Crystal  Space group  Functional  Debye characteristic temperature from elastic data [K]
FrCs$_{3}$I$_{4}$  Cmmm  PBEsol  88.99
Cu$_{4}$Zn$_{2}$Ge$_{2}$Se$_{5}$S$_{3}$  P1  PBEsol  299.6
ordered GaP$_{0.8}$Sb$_{0.2}$  Cm  MACE-MPA-0 (machine-learned potential)  347.5
BeZn$_{5}$S$_{4}$Se$_{2}$  P3m1  PBEsol  348.3